First-principles data

| formula | space group | system | theory | remark | result |
|---|---|---|---|---|---|
| GaRh₂LaGe | No. 107 | Sn_Ga, substituted fraction x = 1/5 | DFT (r2SCAN) | - | substitution energy E_sub 0.5 eV |
| LiC₂HO₂ | No. 2 | As_O (site 2 of 2), substituted fraction x = 1/16 | DFT (r2SCAN) | - | unit cell dimension a 3.454 Å; b 5.078 Å; unit cell dimension c 7.548 Å; ⟨d_NN⟩ at the dopant site 1.873 Å; relative variation of the volume per atom 7.607 % |
| CuPt₇ | No. 225 | Hf_Cu, substituted fraction x = 1/4 | DFT-PBEsol | doubtful | N(E) within ~0.4 eV of E_F 1.057 states/eV per atom |
| Zn₁₀Ni₂Sc | No. 2 | Sc_Ni[0] (site 2 of 2), 26-atom supercell | DFT-PBEsol | - | N(E) within ~0.4 eV of E_F 0.404 states/eV per atom |
| L12 Pd₃Fe | - | Y_Pd, substituted fraction x = 1/24 | DFT-PBEsol | - | N(E) within ~0.4 eV of E_F 0.980 states/eV per atom; spin polarisation near the Fermi level -55.36 %; largest local spin magnetic moment μ_spin 3.296 Bohr magnetons |
| B2 AlIr | - | Ti_Al, substituted fraction x = 1/16 | r2SCAN+rVV10 | doubtful: the average over energy may be far from the value at the Fermi level itself, and can even change the other way | N(E) within ~0.4 eV of E_F 0.421 states/eV per atom |
| PtScLiGe | No. 216 | Ga_Ge, substituted fraction x = 1/8 | DFT (r2SCAN) | - | unit cell dimension a 6.263 Å; average of the 8 shortest interatomic distances from the doping site 2.706 Å; relative variation of the volume per atom 0.287 % |
| Au2Ag | I41/amd | neutral Ag interstitial, 24-atom cell | SOGGA | - | N(E) within ~0.4 eV of E_F 0.289 states/eV per atom |
| Al2SiO5 | Pnnm | In substituting for Si, 1 in 4 | revPBE0 | - | calculated energy gap between occupied and unoccupied states 3.746 eV; net spin magnetization integrated over the cell 1 Bohr magnetons; largest local spin magnetic moment μ_spin 0.500 Bohr magnetons |
| NbSiSe | No. 129 | - | DFT (LDA) | - | N(E) within ~0.2 eV of E_F 0.448 states/eV per atom |
| Sc₂Y₂La | No. 127 | - | PET-OMat-S (machine-learned potential) | - | compression modulus 38 GPa |
| Ga3B5N4As4 | Cm | neutral N vacancy (site 1 of 4), 32-atom cell, from the pure elements | PET-OMat-S (machine-learned potential) | doubtful: the cell isn't fully relaxed | ΔE_f 1.1 eV |
| Hf₄SSe₅Te₂ | No. 156 | Te_Se[0] (site 2 of 5), 36-atom supercell | rev-vdW-DF2 | - | N(E) within ~0.4 eV of E_F 0.234 states/eV per atom |
| AuAsTe | No. 29 | sheet, thickness of 2 layers | HSE06+D3 | - | ⟨d_NN⟩ 2.532 Å; thickness d from the bottommost to the topmost atom 13.82 Å; average interlayer spacing 8.300 Å |
| Ir3Ni3GeSi5 | Pmm2 | - | MACE-MPA-0 (machine-learned potential) | - | shear modulus (VRH average) 63.81 GPa; E_VRH 170.4 GPa; maximum zone-centre vibrational frequency of the computational cell 346.9 1/cm; VRH Poisson's ratio 0.335; v_L (polycrystal) 4.994 km s⁻¹; shear sound speed (polycrystalline) 2.486 km s⁻¹ |
| Ag2AsS3 | Imm2 | - | DFT (r2SCAN) | - | unit cell dimension a 4.360 Å; b 11.47 Å; unit cell dimension c 5.422 Å; density 4.740 g/cm3; ⟨d_NN⟩ 2.348 Å; shortest interatomic contact 2.212 Å |
| BiCa(101̄0) | No. 194 | film 12.6 angstroms in thickness | SG4 | doubtful | N(E) within ~0.2 eV of E_F 0.371 states/eV per atom |
| Ir₃Mn(112̄0) | No. 187 | film 8.0 angstroms in thickness | MS1 | - | N(E) within ~0.2 eV of E_F 1.083 states/eV per atom; spin polarisation near the Fermi level 1.73 %; largest local spin magnetic moment μ_spin 3.761 Bohr magnetons |
| AuNi(001) | No. 129 | film 6.9 angstroms in thickness | DFT-PBEsol | - | surface energy per unit area 1.1 J/m2 |
| Ni₅Ru₄V₄ | No. 87 | - | HISS | - | N(E) within ~0.4 eV of E_F 0.538 states/eV per atom |
| KCoCl3 | P63/mmc | (10-10) surface, 11.8 Å film | DFT (r2SCAN) | - | largest local spin magnetic moment μ_spin 2.626 Bohr magnetons |
| B₆P₅Sb | No. 8 | - | DD-r2SCANH | - | calculated widest band gap in the vicinity of the Fermi level 1.198 eV; calculated energy gap between occupied and unoccupied states 1.198 eV |
| Zn₂CdSTe₂ | No. 156 | Cl_S, substituted fraction x = 1/9 | DFT (r2SCAN) | - | unit cell dimension a 4.297 Å; unit cell dimension c 10.43 Å; average of the 4 shortest interatomic distances from the doping site 2.746 Å; relative variation of the volume per atom 1.185 % |
| TaHfS₂Se₂ | No. 8 | Bi_Se (next to 3 Ta), substituted fraction x = 1/12 | r2SCAN+D3(BJ) | - | substitution energy E_sub 2.2 eV |
| GaPtMg₂Sr | No. 107 | - | hybrid DFT (HSE06) | doubtful: it includes the strain energy of another functional's geometry | formation energy -0.6 eV per atom |
| Ni₆Ti₂Hf₃Mg | No. 71 | - | DFT (r2SCAN) | - | density 9.465 g/cm3; ⟨d_NN⟩ 2.576 Å; unit cell dimension a 4.344 Å; b 6.224 Å; unit cell dimension c 13.08 Å; average distance between Ti and its 8 nearest neighbours 2.592 Å |
| Ba3Ga2Al3 | P63/mmc | - | DFT (r2SCAN) | - | unit cell dimension a 5.943 Å; unit cell dimension c 14.74 Å |
| Sc₂CS | No. 194 | Sb_S, substituted fraction x = 1/8 | DFT (r2SCAN) | - | unit cell dimension a 3.460 Å; unit cell dimension c 12.13 Å; average of the 6 shortest interatomic distances from the doping site 2.791 Å; relative variation of the volume per atom 2.438 % |
| ZrHfSSe₃ | No. 10 | Hfᵢ[0], 24 atoms per supercell, pure elements as reference | rVV10 | doubtful | ΔE_f -1.3 eV |
| Ti₂CaSrF₁₂ | No. 166 | - | DFT (r2SCAN) | doubtful: the cell and its end members may not have kept one structure | alloy formation enthalpy from the R3̄m parent compounds SrTiF₆ and CaTiF₆ -2.268 meV/atom |
| AlPdZrLi | No. 216 | Ta_Zr, substituted fraction x = 1/8 | WC | doubtful: it includes the strain energy of another functional's geometry | substitution energy E_sub 1.7 eV |
| AgScAs₂ | - | (101) film, film thickness ~11 Å, plane indexed on the ordered lattice, Cd replacing the outermost Ag atoms | TASK | doubtful | N(E) within ~0.2 eV of E_F 0.230 states/eV per atom |